Simulation summary

| compound | symmetry | case | theory | result | experiment |
|---|---|---|---|---|---|
| LiMnAs | R-3m | transition: Néel | r2SCAN fit to orders, Monte Carlo | Néel temperature T_N from a fit to the energies of magnetic orderings 120 K | LiMnAs (P4/nmm): Néel temperature = 374 K |
| ThNaH4 | No. 123 | - | DFT (r2SCAN) | net spin moment 0.00 Bohr magnetons per atom | - |
| WPbO4 | No. 141 | - | DFT (r2SCAN) | net spin moment 0.00 Bohr magnetons per atom | - |
| Ga3Ca4Si5 | No. 187 | - | DFT (r2SCAN) | enthalpy of formation -0.48 eV per atom | - |